crystal & space group & case & theory & remark & result \\
\hline
TiI4* dissociation to TiI3* and I* on C54-phase TiSi2(131) with mixed Si/Ti termination (indexed with a < b < c) & - & - & rev-vdW-DF2 & this method puts whole depositions too far uphill & ΔE of reaction with adsorbates at infinite separation -0.58 eV \\
rhombohedral MoAl$_5$ & R$\bar{3}$c & 0.2 at.% Mo-rich & RPBE + transition-state theory with r²SCAN vibrations & the same calculation in r2SCAN missed its lab check on diffusion in compounds; a lower path may exist & local Arrhenius slope −k$_B$ ∂ln D/∂(1/T) at 300 °C for net-transport, non-tracer D of Mo along c 2.42 eV; log10 of the mass-transport (non-tracer) diffusion coefficient of Mo along the c axis in cm²/s at 100 °C -36.3; log10 of the mass-transport (non-tracer) diffusion coefficient of Mo along the c axis in cm²/s at 300 °C -24.8; log10 of the mass-transport (non-tracer) diffusion coefficient of Mo along the c axis in cm²/s at 400 °C -21.7 \\
amorphous ternary oxide containing indium and gallium in a mole ratio of 1 to 2 & - & O atom (neighbours Ga at 1.87 Å (which has 3 O), Ga at 1.95 Å (5 O), In at 2.12 Å (5 O); 2.69 Å from the defect) at interstitial H (charge -1; as H on metal; nearest metals Ga at 1.5 Å, In at 3.0 Å, In at 3.0 Å, Ga at 3.1 Å and Ga at 3.2 Å) & LAK on r²SCAN geometries & such values missed their lab check; a learned potential made the glass; usually not the lowest form at this charge & ¹⁷O quadrupolar coupling constant C_Q -3.41 MHz; asymmetry parameter η of the electric field gradient tensor 0.73 \\
(11$\bar{2}$0)-oriented 180° domain wall in Al$_{0.750}$Y$_{0.250}$N with the wurtzite structure & - & armchair IDB, one random alloy configuration, 240 sites & r²SCAN on r²SCAN+rVV10 geometries & not checked against measurements & E$_{DW}$ 227 mJ/m² \\
gas-phase reaction AsH2(OiPr) → AsH2 + OiPr & - & - & a collision-limit estimate on CCSD(T)//PBE0-D3(BJ) & not checked against measurements & log10 of the upper-bound first-order rate constant (s⁻¹) in the high-pressure limit at 200 °C -12.7; log10 of the upper-bound first-order rate constant (s⁻¹) in the high-pressure limit at 300 °C -7.3; log10 of the upper-bound first-order rate constant (s⁻¹) in the high-pressure limit at 400 °C -3.5 \\
amorphous InGaZnO_x (In/Ga/Zn molar ratio 2/1/2) & - & Ga atom (neighbours O at 1.85, 1.86 and 1.87 Å; H at 1.67 Å; nearest metal Zn at 3.08 Å; 1.67 Å from the defect) at an O vacancy holding one H (charge -1; as H on metal; the missing O was bonded to 2 Ga and 1 Zn; nearest metals Zn at 1.7 Å, Ga at 1.8 Å, Ga at 2.6 Å, Zn at 2.9 Å and In at 3.2 Å) & r²SCAN ΔSCF & not checked against measurements; a learned potential made the glass; it may ionize in a larger cell; metals trap two of the electrons, and in HSE06 such forms are almost never as stable as charge +1; includes a lasting rearrangement of the glass; without the cell's charged background, about 0.2 eV higher per unit of positive charge & Ga 2p binding energy relative to the average for gallium in the defect-free film 0.20 eV \\
RhH(PF$_3$)$_2$* + H* -> Rh(PF$_3$)$_2$* + H$_2$* on Rh (111) & - & - & harmonic transition-state theory on optB88-vdW//rev-vdW-DF2 & the same calculation in rev-vdW-DF2 missed its lab check on barriers; a bond is so stretched that an adsorbate may be little more than its pieces; a ligand is bound by another atom than usual; the barrier may be far too high, as the path may not begin at the reactant's lowest pose; no saddle was found on the path & log₁₀(k$_1$/s⁻¹), forward step, per site with θ = 1 for each adsorbed reactant, T = 200 °C 6.8; log₁₀(k$_1$/s⁻¹), forward step, per site with θ = 1 for each adsorbed reactant, T = 300 °C 8.7; log₁₀(k$_1$/s⁻¹), forward step, per site with θ = 1 for each adsorbed reactant, T = 400 °C 9.6 \\
polar orthorhombic (Pca21) ZrO$_2$ with Ce on 6.25% of the cation sites & - & (111) layer, -3% biaxial strain, one quasi-random Zr$_{30}$Ce$_2$O$_{64}$ structure, lowest polarization-inversion path found with no constraint on the path, 32 formula units & HSE06 on r²SCAN+rVV10 geometries & - & computed energy gap (at the transition state) 4.0 eV \\
the reaction Al(Me-amd)Cl2* → AlCl2* + Me-amd* on Al/Ni-terminated NiAl(110) & - & Me-amd: N,N'-dimethylacetamidinate & RPBE//rev-vdW-DF2 & the reactant is unbound in this method, so this means little & forward barrier E$_a$,fwd, referenced to the adsorbed reactant 0.54 eV \\
gaseous BMe2(OSiH3) & - & name: dimethyl(siloxy)borane & binary-encounter-Bethe (BEB) theory on Hartree-Fock orbitals with an ωB97M-V threshold & not checked against measurements & total electron impact ionisation cross-section at 12 eV 0.176 Å²; total electron impact ionisation cross-section at 15 eV 1.02 Å²; total electron impact ionisation cross-section at 20 eV 3.89 Å²; total electron impact ionisation cross-section at 30 eV 8.26 Å²; total electron impact ionisation cross-section at 50 eV 11.9 Å²; total electron impact ionisation cross-section at 70 eV 12.7 Å² \\
SiI2OC(CH3)(CHC(CH3)(O)) adsorbed on Si-terminated PtSi(011) (axes b < a < c) & - & - & rev-vdW-DF2 & - & shortest interfacial O–Si bond, adsorbate O to surface Si 1.68 Å; shortest interfacial C–Si bond, adsorbate C to surface Si 1.97 Å; shortest interfacial Si–Pt bond, adsorbate Si to surface Pt 2.35 Å; shortest interfacial I–Si bond, adsorbate I to surface Si 2.63 Å; longest C–C bond in the adsorbed species 1.53 Å; longest carbon-oxygen bond length in the adsorbate 1.46 Å \\
gas-phase reaction InPhCl2 → InCl2 + Ph & - & - & CCSD(T)//PBE0-D3(BJ) & not checked against measurements & enthalpy of bond dissociation at 298 K 305.7 kJ/mol \\
wurtzite gallium mononitride & - & K replacing Ga ($\mathrm{K_{Ga}}$), energetically preferred configuration in each charge state & hybrid DFT (HSE06) & not checked against measurements & change in defect formation energy at -1.5% volumetric strain under hydrostatic deformation, charge state -2, Fermi level at the VBM 298 meV; change in defect formation energy at +1.5% volumetric strain under hydrostatic deformation, charge state -2, Fermi level at the VBM -295 meV; ΔE$_{form}$ (-2% biaxial strain, (001) plane, q = -2, E$_F$ at VBM) 505 meV; ΔE$_{form}$ (+2% biaxial strain, (001) plane, q = -2, E$_F$ at VBM) -867 meV; strain-induced shift in formation energy for the lowest-energy defect orientation, uniaxial stress along [100], -1% strain, q = -2, E$_F$ = E$_{VBM}$ 15 meV; strain-induced shift in formation energy for the lowest-energy defect orientation, uniaxial stress along [100], +1% strain, q = -2, E$_F$ = E$_{VBM}$ -172 meV \\
InGaZnO$_4$ (amorphous) & - & O atom (bonded to 1 Ga and 3 Zn; to 1 Ga and 2 Zn without the defect; 3.57 Å from the defect) at an O vacancy holding one H (charge +1; as H on metal; the missing O was bonded to 1 In, 1 Ga and 2 Zn; nearest metals Ga at 1.9 Å, In at 2.3 Å, Zn at 2.6 Å, Zn at 3.1 Å and In at 3.6 Å) & DFT (r2SCAN) & not checked against measurements; a learned potential made the glass; includes a lasting rearrangement of the glass; without the cell's charged background, about 0.2 eV higher per unit of positive charge; with the core hole its sign may differ & initial-state chemical shift of the O 1s binding energy from its mean in the defect-free film -0.42 eV; ΔE$_B$(O 1s, initial state) with respect to the same site in the defect-free cell -0.21 eV \\
stack of fcc copper (111) topped by CaSi$_2$ (11$\bar{2}$0) in its R$\bar{3}$m phase & - & stacking from bottom to top, 12:1 coincidence cell, strain ≤ 1.4%, close-packed rows rotated by 1° from one crystal to the next & DFT (r2SCAN) & an idealized interface & interface interlayer spacing, Cu below, CaSi$_2$ above 1.94 Å; shortest Cu-Si distance between the lower Cu and the upper CaSi$_2$ 2.27 Å; shortest Cu-Ca distance between the lower Cu and the upper CaSi$_2$ 2.70 Å \\
gas-phase dissociation Al(acac)2 → Al(acac) + acac & - & acac: acetylacetonato & ωB97M-V//ωB97X-D3(BJ) & not checked against measurements & dissociation energy at 0 K 4.61 eV \\
the gas-phase dissociation HNEt2⁺ → CH3CHNHCH2CH3 + H⁺ & - & parent molecule: diethylamine & ωB97M-V//ωB97X-D3(BJ) & not checked against measurements & dissociation energy at 0 K 9.35 eV \\
Ta(NH)* + CH$_3$O* formation from Ta(CH$_3$O)(NH)* on the (10$\bar{1}$1) plane of ε-TaN with a terminating N layer & - & - & RPBE//rev-vdW-DF2 & this method puts whole depositions too far uphill & ΔE of reaction with adsorbates at infinite separation 0.69 eV \\
CH3CH2CH2CH2 adsorbed on Si-terminated hexagonal MoSi2(10-11) & - & - & optB88-vdW//rev-vdW-DF2 & the same calculation in rev-vdW-DF2 missed its lab check & E$_f$ (vs. CH$_4$(g), H$_2$(g)) 1.66 eV \\
CHCHCHCHCHCHCCH* dissociation to CHCHCHCHCHCHCC* + H* at the (111) surface of copper & - & - & harmonic transition-state theory on optB88-vdW//rev-vdW-DF2 & the same calculation in rev-vdW-DF2 missed its lab check on barriers & log10 of the forward rate constant in s⁻¹ at 200 °C 0.4; log10 of the forward rate constant in s⁻¹ at 300 °C 2.8; log10 of the forward rate constant in s⁻¹ at 400 °C 4.4; log10 k$_b$ (s⁻¹ per site, unit coverages) at 300 °C 4.4 \\
Sn atom occupying the N lattice site of a freestanding h-BN single layer & - & - & rev-vdW-DF2 & depends on the cell's size; not checked against measurements & formation energy when neutral (from α-Sn and N2 gas) 8.20 eV \\
hydroxylated α-cristobalite SiO$_2$(101) (single silanols, 4.9 OH/nm²) & - & reaction O-AlEt2* + H → O-AlEt(CH2CH2)* + H2 (hydrogen abstraction by a radical; following O-H* + AlEt3 → O-AlEt2* + C2H6; the grafted Al is bonded to one O and one OH of the surface), lateral cell size 1.63 nm² & r²SCAN+rVV10 & not checked against measurements & overall reaction energy ΔE (isolated reactants → isolated products) -0.41 eV; relative energy of the adsorbed product state before desorption (separated reactants = 0) -0.44 eV; energy of desorption of the volatile reaction product 0.03 eV \\
elemental silicon-I & - & complex of N on a lattice site and Sn on a lattice site ($\mathrm{N_{Si}}$–$\mathrm{Sn_{Si}}$), charge -1, atom: N with 3 Si at 1.83 to 1.84 Å, part of the defect & HSE06 ΔSCF on r²SCAN geometries & such values missed their lab check; one k-point can split like atoms by about 0.3 eV & N 1s XPS chemical shift vs. N on the Si site (q = -1) -0.11 eV \\
wurtzite AlN co-doped with Be (16.7% of cation sites) and Ti (16.7% of cation sites) & - & fully relaxed, single Al$_{32}$Be$_8$Ti$_8$N$_{48}$ SQS & DFT-PBEsol & the same calculation in r2SCAN+rVV10 missed its lab check & in-plane optical dielectric constant (perpendicular to c) 5.55; ε$_∞$,∥ 5.97 \\
an isolated pair of neutral Mg and In atoms & - & lowest electronic state found, spin-unrestricted & scalar-relativistic r²SCAN & - & 2M_S at R = 0.2 Å 1; 2M_S at R = 0.25 Å 1; 2M_S at R = 0.3 Å 1; 2M_S at R = 0.35 Å 1; 2M_S at R = 0.4 Å 1; 2M_S at R = 0.45 Å 1 \\
4H-carborundum & - & Ir replacing Si ($\mathrm{Ir_{Si}}$), energetically preferred configuration in each charge state & DFT (r2SCAN) & not checked against measurements & Ω$_{rel}$ for q = -1 with E$_F$ at the valence-band maximum 6.9 Å³; relaxation volume for q = -1, E$_F$ at the CBM 6.6 Å³; strain derivative of the defect formation energy, dE_f/dε, for biaxial tension in the (001) plane, q = -1, E$_F$ at the VBM -114 meV/%; strain sensitivity of the defect formation energy under [100] uniaxial tensile stress, signed minimum over orientations (q = -1, Fermi level at VBM) -62 meV/%; upper limit over orientations of the formation energy vs. tensile strain slope, uniaxial stress along [100], charge -1, Fermi energy at the valence band edge -38 meV/% \\
Ca-substituted polar orthorhombic Hf$_{0.5}$Zr$_{0.5}$O$_2$ with Ca on 3.12% of cation sites and 1.56% of the O sites vacant to compensate it & - & film orientation (001), biaxial strain -3%, one Zr$_{16}$Hf$_{15}$CaO$_{63}$ SQS, switching path: uniform, via Pbcm, oxygen through the cation planes & r²SCAN+rVV10 & not checked against measurements & ferroelectric switching barrier 114.6 meV per formula unit; energy of the switched state relative to the initial state, with the dopant sites unchanged 1.0 meV per formula unit; spontaneous polarization P$_s$ (half the switched charge along c) 64.4 μC cm⁻² \\
nitrogen substituting for oxygen in amorphous indium zinc oxide with In:Zn = 1:2 & - & former O site (originally 3 × Zn at 1.92/1.99/2.06 Å, 1 × In at 2.28 Å), E$_F$ at CB edge, vs. 1/2 N$_2$ and 1/2 O$_2$ & HISS & a learned potential made the glass; not checked against measurements, and a related check on crystals missed; a single hole may be bound too weakly; one site in one model & formation energy of the defect in the 0 charge state 4.48 eV \\
Si–N bond scission by N(CH$_3$)$_4$⁺/OH⁻ in water for the SiF$_3$-NHSiH$_3$ cluster model of silicon nitride & - & associative reaction path, 1 M etchant as a preformed complex, 3 added explicit waters & PBE0-D3(BJ)/SMD//B3LYP-D4 & this method missed its lab check & relative Gibbs energy of the post-reaction complex (25 °C, separated reactants as zero) -94.5 kJ/mol \\
an isolated pair of neutral Al and La atoms & - & lowest electronic state found, spin-unrestricted & scalar-relativistic r²SCAN & - & ⟨S^2⟩ at 0.25 Å separation 3.00; ⟨S^2⟩ at 0.3 Å separation 6.00; ⟨S^2⟩ at 0.35 Å separation 2.04; ⟨S^2⟩ at 0.4 Å separation 2.02; ⟨S^2⟩ at 0.45 Å separation 2.01; ⟨S^2⟩ at 0.5 Å separation 2.01 \\
amorphous ternary oxide containing indium and gallium in a mole ratio of 2 to 1 & - & O atom (bonded to 4 In at 2.07 to 2.18 Å), defect-free, melt-quenched sample 1 & LAK on r²SCAN geometries & such values missed their lab check; a learned potential made the glass & ¹⁷O quadrupolar coupling constant C_Q -2.40 MHz \\
gas-phase dissociative ionization e⁻ + SiF3(OEt) → SiF3 + OEt⁺ (rearranged) + 2 e⁻ & - & - & PBE0-D3(BJ)//ωB97X-D3(BJ) & not checked against measurements & thermochemical threshold at 0 K 11.48 eV \\